{"compound": "fluorinated monoclinic HfO2(001), with 7.6 bridging F per nm²", "system": "F atom (bonded to 3 Hf of the surface) of reacted F2 (split into 2 × F (on Hf)), coverage 0.95 per nm²", "method": "r²SCAN on r²SCAN+rVV10 geometries", "remark": "one of several forms of this termination; the surface is metastable, as it has a lower form; other products may be lower", "Bader charge on F in the ground state [e]": -0.78, "atoms-in-molecules (AIM) charge on F with the core vacancy present and its charge counted [e]": -0.06, "Bader electrons gained by the adsorbate upon core-hole creation (overestimates the charge transfer)": 0.26}
{"compound": "α-cristobalite SiO₂(101) surface with 4.9 single silanol groups per nm²", "system": "band of the Si-O stretch of OH bonded to Al and Si (one mode per cell) at the reacting site after the step Al-O-H* + HfCl4 → Al-O-HfCl3* + HCl (earlier: AlMe3 monomer binds at O-H and loses Me as CH4, then H2O replaces the grafted group's Me with OH, releasing CH4 (twice)), supercell cross-section 1.6 nm²", "method": "DFT (PBEsol)", "remark": "not checked against measurements; the product may have lower forms", "IR intensity per cell with the field normal to the surface [km/mol]": 61}